In2GaN3 [Cmc21]
functional: DD-RSH-CAM with spin-orbit coupling
calculated band gap Eg: 1.41 eV

CsTi3Sn2Sb3 [P6/mmm]
functional: r2SCAN+rVV10
modulus of rigidity (G): 24 GPa
E: 60 GPa

Ba2Ac2FeCrTi2O12 [I-42d], ion: H, by: interstitial, directions: 3
functional: r2SCAN (on a learned potential's structures, which DFT didn't relax again where its forces were small, with any size correction from that potential's own relaxations)
migration energy Em for 3D diffusion of H_i: 0.31 eV

Cs3ScAs2(010) [Ibam]
functional: DFT-r2SCAN
E_vac − E_VBM: 1.50 eV

ordered Cd0.5Zn0.5Te [P-4m2], antimony substituting for tellurium (Sb_Te)
functional: the study of a defect (r2SCAN+rVV10, against HSE06's band edges, with one trapped carrier's self-interaction removed)
E_form (mid-gap Fermi level, growth conditions favoring the defect): 0.45 eV

Sr3SbBO3 [P63/mmc], start: r²SCAN
functional: GW (G₀W₀@r2SCAN)
calculated band gap Eg: 3.73 eV

zinc germanium diphosphide [P-42c]
functional: DFT-HSE06
calculated smallest direct gap: 1.32 eV
calculated Eg^SOC: 0.95 eV
experiment: ZnGeP2 (chalcopyrite, I-42d): band gap 2.1 eV; ZnGeP2 (phase not stated): smallest direct gap 2.46 eV (120 K, thermoreflectance)

BaAl2O(BO3)2 [P21/m]
functional: DFT-r2SCAN
area-averaged γ of the equilibrium crystal shape (ECS): 0.45 J/m^2
surface area fraction of the dominant form on the equilibrium crystal shape: 49 %
flatness of the Wulff polyhedron: 1.95
elongation of the equilibrium morphology: 1.92
Wulff crystal sphericity: 0.71
5 nm particle formation energy: -2.962 eV atom⁻¹

ordered Mg3As1.5P0.5 [Ia-3], carriers: holes
functional: DFT-HSE06
minimum effective mass of holes over all directions at the HSE06 level: 1.29 m_0
largest eigenvalue of the HSE06 hole effective mass tensor: 1.29 m_0
assured hole density-of-states effective mass (HSE06): 1.90 m_0
hole Fermi surface complexity factor (HSE06): 1.8
assured HSE06 complexity factor for holes: 1.8
minimum vertical separation between the two highest valence bands near the VBM (HSE06): 0.00 eV

ZrTiC(111) [F-43m]
functional: DFT-r2SCAN
surface energy per unit area: 2.29 J/m^2

TlCrReO8 [P-3]
functional: r2SCAN+rVV10
B0: 21 GPa

Al3NbN4 [P63/mmc]
functional: DFT-r2SCAN
modulus of rigidity (G): 237 GPa
E: 560 GPa

Hf10C9 [P-1]
functional: DFT-r2SCAN
formation enthalpy: -1.06 eV atom⁻¹

AlSi4C4N [Pmc21]
functional: DFT-r2SCAN
calculated density: 3.23 g/cc
formation energy with respect to competing phases: 17 meV/atom
cohesive energy per atom: 6.30 eV atom⁻¹

La2AlVO6 [C2/m]
functional: r2SCAN+U
site magnetic moment (max.): 1.49 μ_B
saturation magnetisation μ_0M_s: 0.00 T
energy advantage of parallel spin alignment over the best alternative arrangement: -5 meV per magnetic atom

ordered Hf0.2Zr0.8N [I4/m]
functional: DFT-r2SCAN
modulus of rigidity (G): 157 GPa
E: 393 GPa